Computed values

[DFT-PBEsol] InAl₂N₃ (Imm2), (001)-plane biaxial strain: +2.4% (remark: without LO-TO splitting): highest Γ-point phonon frequency = 692 cm-1
[DFT (r2SCAN)] NaIn2I3 (Immm), -3% biaxial strain in the (010) plane: maximum distance from Na to its first-shell neighbors = 3.456 Å, out-of-plane strain normal to (010) = 0.874 %
[HSEsol] LiLa₂RuO₆ (C2/m) (remark: not the ground state): aggregate shear-wave velocity V_S = 2.672 km s⁻¹, Debye characteristic temperature from elastic data = 393.0 K
[MACE-MPA-0 (machine-learned potential)] YNbO4 (Cmcm): heat of formation = -3.15 eV atom⁻¹
[PBEsol+DMFT] Hf₃Ti₂In (Cmmm), pressurized to 6 GPa: computed band gap = 0.00 eV
[hybrid DFT (HSE06)] ZrTi3Zn4 (P4mm): electronic DOS in a window of about ±0.2 eV centered on the Fermi energy = 0.682 states/eV per atom
[EAM (force field)] PtCu₃ (R-3m): atomic volume = 12.3 Å³/atom
[DFT (LDA)] D03 Fe₃Ga (Fm-3m): total magnetic moment per atom = 1.38 Bohr magnetons per atom
[DFT (r2SCAN)] TaCo (Pm-3m), on the lattice of VCo: average nearest-neighbor distance ⟨d_NN⟩ = 2.502 Å, mean Ta-site bond distance (CN = 8) = 2.502 Å
[DFT (r2SCAN)] Zn4SSe3 (P3m1): lattice constant a = 3.951 Å, length of lattice vector c = 12.98 Å, mass density = 5.018 g/cm³, average nearest-neighbor distance ⟨d_NN⟩ = 2.406 Å, minimum distance from S to its nearest neighbors = 2.337 Å, maximum distance from S to its first-shell neighbors = 2.388 Å
[PET-OMAD-S (machine-learned potential)] HfPdAgAl (F-43m): VRH shear modulus G = 27.98 GPa, Hill-averaged Young's modulus = 78.73 GPa, elastic modulus C11 = 158.4 GPa, elastic modulus C12 = 132.5 GPa, elastic modulus C44 = 46.46 GPa, ν_H = 0.407
[DFT (r2SCAN)] TiFe (Cmmm) (remark: doubtful; without LO-TO splitting): highest Γ-point phonon frequency = 292 cm-1